Calculated properties

According to ωB97X-D3(BJ), the gas-phase ligand exchange SiHI2CH2CH3 + Zn(C2H5)2 → SiI2(CH2CH3)2 + ZnH(C2H5) has an activation entropy at 298 K and 1 bar (from separated reactants, singlet path) of -206.2 J/(mol K) and a zero-point contribution to the activation enthalpy (from separated reactants, singlet path) of 4.7 kJ/mol. According to ωB97X-D3(BJ), the gas-phase proton-transfer reaction SiHClI2 + HI → SiHI3 + HCl has an activation entropy at 298 K and 1 bar (from separated reactants, singlet path) of -143.9 J/(mol K) and a zero-point contribution to the activation enthalpy (from separated reactants, singlet path) of 0.7 kJ/mol. According to ωB97X-D3(BJ), the gas-phase oxygen transfer Rh(acac)(cod) + N2O → RhO(acac)(cod) + N2 (acac: acetylacetonate, cod: 1,5-cyclooctadiene) (remark: spin-contaminated) has an activation entropy at 298 K and 1 bar (from separated reactants, singlet path) of -145.3 J/(mol K) and a zero-point contribution to the activation enthalpy (from separated reactants, singlet path) of -6.5 kJ/mol. At the ωB97X-D3(BJ) level, the ligand-exchange pathway from GaF3 + GeH4 to GaHF2 + GeH3F in the gas phase shows an activation entropy at 298 K and 1 bar (from separated reactants, singlet path) of -130.4 J/(mol K) and a zero-point contribution to the activation enthalpy (from separated reactants, singlet path) of 5.6 kJ/mol. According to ωB97X-D3(BJ), the gas-phase proton-transfer reaction SiH2Cl2 + HBr → SiH2BrCl + HCl has an activation entropy at 298 K and 1 bar (from separated reactants, singlet path) of -135.3 J/(mol K) and a zero-point contribution to the activation enthalpy (from separated reactants, singlet path) of 1.8 kJ/mol. According to ωB97X-D3(BJ), the protolytic ligand substitution of ZrCl4(g) with HN(CH3)2(g) that produces Zr(N(CH3)2)Cl3(g) and releases HCl(g) has an activation entropy at 298 K and 1 bar (from separated reactants, singlet path) of -145.0 J/(mol K) and a zero-point contribution to the activation enthalpy (from separated reactants, singlet path) of -9.7 kJ/mol. According to ωB97X-D3(BJ), the gas-phase proton-transfer reaction WO(OH)2Cl2 + H2O → WO(OH)3Cl + HCl has an activation entropy at 298 K and 1 bar (from separated reactants, singlet path) of -156.7 J/(mol K) and a zero-point contribution to the activation enthalpy (from separated reactants, singlet path) of -1.9 kJ/mol. At the ωB97X-D3(BJ) level, the gas-phase proton-transfer reaction MoOCl2F2 + HF → MoOClF3 + HCl shows an activation entropy at 298 K and 1 bar (from separated reactants, singlet path) of -147.1 J/(mol K) and a zero-point contribution to the activation enthalpy (from separated reactants, singlet path) of -1.8 kJ/mol. At the ωB97X-D3(BJ) level, the gas-phase abstraction MoHCp(CO)3 + Cl → MoCp(CO)3 + HCl shows an activation entropy at 298 K and 1 bar (from separated reactants, doublet path) of -106.6 J/(mol K) and a zero-point contribution to the activation enthalpy (from separated reactants, doublet path) of -5.3 kJ/mol. According to ωB97X-D3(BJ), the homogeneous gas-phase silylation step NiCl2 + Si2Cl6 → Ni(SiCl3)Cl + SiCl4 has an activation entropy at 298 K and 1 bar (from separated reactants, triplet path) of -168.5 J/(mol K) and a zero-point contribution to the activation enthalpy (from separated reactants, triplet path) of 2.3 kJ/mol. At the ωB97X-D3(BJ) level, the gas-phase protolysis Sc(Me-amd)Cp2 + CH3OH → Sc(Me-amd)(CH3O)Cp + CpH (Me-amd: N,N'-dimethylacetamidinate) shows an activation entropy at 298 K and 1 bar (from separated reactants, singlet path) of -178.5 J/(mol K) and a zero-point contribution to the activation enthalpy (from separated reactants, singlet path) of -9.7 kJ/mol. According to ωB97X-D3(BJ), the gas-phase proton-transfer reaction MoOCl4 + CH3SH → MoO(CH3S)Cl3 + HCl has an activation entropy at 298 K and 1 bar (from separated reactants, singlet path) of -170.1 J/(mol K) and a zero-point contribution to the activation enthalpy (from separated reactants, singlet path) of -3.5 kJ/mol. According to ωB97X-D3(BJ), the gas-phase proton-transfer reaction MoCl3F3 + HCl → MoCl4F2 + HF has an activation entropy at 298 K and 1 bar (from separated reactants, singlet path) of -155.9 J/(mol K) and a zero-point contribution to the activation enthalpy (from separated reactants, singlet path) of 2.2 kJ/mol. At the ωB97X-D3(BJ) level, the gas-phase proton-transfer reaction Mo(OH)3Cl2 + H2O → Mo(OH)4Cl + HCl shows an activation entropy at 298 K and 1 bar (from separated reactants, doublet path) of -154.8 J/(mol K) and a zero-point contribution to the activation enthalpy (from separated reactants, doublet path) of -1.1 kJ/mol. According to ωB97X-D3(BJ), the gas-phase abstraction Ru(cymene)(tmm) + F → Ru(cyclo[C(CH(CH3)2)CHCHC(CH2)CHCH])(tmm) + HF (cymene: p-cymene, tmm: trimethylenemethane) has an activation entropy at 298 K and 1 bar (from separated reactants, doublet path) of -137.7 J/(mol K) and a zero-point contribution to the activation enthalpy (from separated reactants, doublet path) of -8.9 kJ/mol. At the ωB97X-D3(BJ) level, the gas-phase reaction V(N(CH3)2)4 + HCOOH → V(N(CH3)2)3(HCOO) + HN(CH3)2 shows an activation entropy at 298 K and 1 bar (from separated reactants, doublet path) of -191.4 J/(mol K) and a zero-point contribution to the activation enthalpy (from separated reactants, doublet path) of 3.6 kJ/mol.